compound & space group & system & experiment & functional & remark & E_surf [J m-2] \\
\hline
(101) cristobalite SiO2 surface & P41212 & slab thickness = 4.1 Å & SiO2 (amorphous, fused silica): mean surface energy = 0.3 J/m² (approximate, solid-vapour) & rigid-ion Morse (force field) & - & 1.3 \\
(001) SrNi4P2 surface & P42/mnm & slab thickness = 7.0 Å & - & vdW-DF-cx & doubtful: it includes the strain energy of another functional's geometry & 1.9 \\
(111) Sc6In2N surface & Fm-3m & slab thickness = 20.6 Å & - & GGA-PBEsol & - & 1.4 \\
(110) B2 SmTl surface & - & slab thickness = 8.2 Å & - & SevenNet-l3i5 (machine-learned potential) & - & 0.5 \\
Li3LaAs2 & P-3m1 & (10-10) surface, 14.9 Å film & - & r²SCAN & - & 1.2 \\
LaCrF6 & Fm-3m & (001) surface, 8.4 Å film & - & GGA-PBEsol & - & 0.5 \\
(110) ordered Ba0.5Sr0.5Al surface & Cmcm & slab thickness = 8.8 Å & - & rev-vdW-DF2 & doubtful: it includes the strain energy of another functional's geometry & 0.7 \\
CrB-type YGe & Cmcm & (110) surface, 3.9 Å film & - & r²SCAN & - & 1.7 \\
(11-20) SrCoGe2 surface & R-3m & slab thickness = 8.0 Å & - & HSE & doubtful: it includes the strain energy of another functional's geometry & 0.7 \\
(101) tetragonal CaCl2 surface & - & slab thickness = 3.5 Å & - & r²SCAN & - & 0.4 \\
(311) Pt surface & - & slab thickness = 4.7 Å & Pt (Fm-3m): mean surface energy = 2.28 J/m² (solid at melting point) & BEEF-vdW & - & 1.8 \\
Zr2AgAl2 & P4/mbm & (100) surface, 6.6 Å film & - & GGA-PBEsol & - & 2.0 \\
(11-20) In5Te2SeS2 surface & R-3m & slab thickness = 4.1 Å & - & PET-OMAD-S (machine-learned potential) & - & 0.2 \\
(100) Au3Ge2 surface & P-1 & slab thickness = 4.9 Å & - & HSE & doubtful: it includes the strain energy of another functional's geometry & 0.5 \\
(100) MgMnPd6 surface & I4mm & slab thickness = 7.8 Å & - & AM05 & doubtful: it includes the strain energy of another functional's geometry & 1.8 \\
Pt4Ni3Sn & I4/mmm & (100) surface, 5.8 Å film & - & r²SCAN & doubtful & 1.9 \\
(100) Sn2Ge3SeTe4 surface & Imm2 & slab thickness = 8.4 Å & - & GGA-PBEsol & - & 0.3 \\
(010) double perovskite Sr2CeIrO6 surface & - & slab thickness = 8.8 Å & - & MACE-MPA-0 (machine-learned potential) & - & 1.0 \\
(11-20) W2MoSiC4 surface & P3m1 & slab thickness = 4.7 Å & - & SevenNet-l3i5 (machine-learned potential) & - & 2.2 \\
(110) Hf5Ru4Co surface & P4/mmm & slab thickness = 6.8 Å & - & r²SCAN & - & 2.4 \\
β-MoB & Cmcm & (100) surface, 4.7 Å film & - & HSE & doubtful: it includes the strain energy of another functional's geometry & 4.1 \\
(10-10) ScAg3Zn2 surface & P63/mmc & slab thickness = 3.9 Å & - & GGA-PBEsol & - & 1.3 \\
(110) Ti3Te4 surface & C2/m & slab thickness = 3.6 Å & - & HSE & doubtful: it includes the strain energy of another functional's geometry & 0.6 \\
(001) Zr2Ti2N3 surface & C2/m & slab thickness = 5.1 Å & - & HSE & doubtful: it includes the strain energy of another functional's geometry & 2.2 \\